Calculations on Ca$_{4}$HfN$_{4}$ [P$\bar{1}$] with HSE06 yield a computed band gap E$_{g}$ of 2.1 eV. Calculations on the (0001) Ca$_{5}$SnS$_{6}$ surface [P$\bar{3}$m1] with r²SCAN+rVV10 yield an E$_{surf}$ of 0.3 J m-2. Calculations on Pt2Si3 [R-3m] with r2SCAN yield a cell volume per atom of 16 Å³ per atom. With r2SCAN, we obtain for Sc$_{4}$NbC$_{4}$I [R$\bar{3}$m] a cell volume per atom of 15 Å³ per atom. With HSE06, we obtain for BaLu$_{2}$Te$_{4}$ [R$\bar{3}$m] a computed band gap E$_{g}$ of 1.3 eV. Calculations on SrCo$_{3}$Rh$_{3}$As$_{4}$ [P$\bar{6}$m2] with r2SCAN yield a cell volume per atom of 15 Å³ per atom. With r2SCAN, we obtain for the (100) LaYB$_{2}$O$_{6}$ surface [P$\bar{1}$] an E$_{surf}$ of 1.0 J m-2. Calculations on a (0001) slab of CsTa16C8P4Se8 [P-6m2] (slab: large) with r2SCAN yield a meta-GGA (r2SCAN) adsorption energy for *O of 2.43 eV. With r2SCAN, we obtain for InTi$_{2}$OTe$_{2}$ [P4/mmm] a largest atomic magnetic moment of 0.66 μ_B, a magnetization of 0.00 T, a Fermi-level spin polarization magnitude of 0.00 % and a lowest energy among non-FM spin configurations, referenced to FM of -50.1 meV per magnetic atom. Calculations on Ti6GaC3 [P21/m] with r2SCAN (remark: the magnetic order is undecided) yield a magnetic moment of 0.0 Bohr magnetons per atom. With r²SCANh, we obtain for Ga19BiAs20 [I-4] a density of 5.42 g/cc. Calculations on Cu6IrO8 [P2/m] with r2SCAN yield a compression modulus of 63 GPa. With r²SCANh, we obtain for Ni$_{10}$Co$_{5}$O$_{16}$ [R$\bar{3}$m] a computed band gap E$_{g}$ of 2.5 eV. With r²SCANh, we obtain for antiperovskite Mg$_{3}$AsN a magnetic moment of 0.0 Bohr magnetons per atom. Calculations on Mg$_{3}$ZnBeTe$_{5}$ [P2$_{1}$] with HSE06 yield a computed min. direct gap of 3.25 eV. With r²SCAN+rVV10, we obtain for RbGeI$_{2}$Cl [Cm] a compression modulus of 14 GPa. With r2SCAN, we obtain for Ac2GaAlO6 [P4/mmm] a compression modulus of 197 GPa. With r2SCAN, we obtain for ZrWC$_{2}$ [R$\bar{3}$m] a cell volume per atom of 11 Å³ per atom. Calculations on H$_{\mathrm{i}}$ in PtGaSn [F$\bar{4}$3m] with r2SCAN yield an E$_{b}$ of one added H atom of -0.77 eV, a relaxation volume Ω$_{rel}$ of an interstitial hydrogen atom of 6.8 Å³ and a change in total magnetization of the cell upon insertion of one H atom of 0.00 μ_B. With r2SCAN, we obtain for the (100) TaW$_{2}$Co$_{2}$NiB$_{3}$ surface [P2$_{1}$/c] (non-spin-polarized) an E$_{surf}$ of 3.2 J m-2. Calculations on Ba3Si2O5Br4 [P4212] with HSE06 yield a computed band gap E$_{g}$ of 5.5 eV. With r2SCAN, we obtain for ZrNb$_{2}$C$_{2}$ [R$\bar{3}$m] a density of 7.29 g/cc, an energy above the convex hull of competing phases of 3 meV/atom, a cohesive energy of the solid of 7.51 eV/atom and a density of states at the Fermi level of 0.23 per eV per atom. Calculations on Co$_{2}$MnN$_{3}$ [Cc] with r2SCAN yield a largest atomic magnetic moment of 1.87 μ_B, a magnetization of 0.00 T and a Fermi-level spin polarization magnitude of 0.00 %. With r²SCAN+rVV10, we obtain for Cs$_{4}$Zr$_{9}$N$_{12}$ [P$\bar{3}$m1] (remark: the magnetic order is undecided) a magnetic moment of 0.0 Bohr magnetons per atom.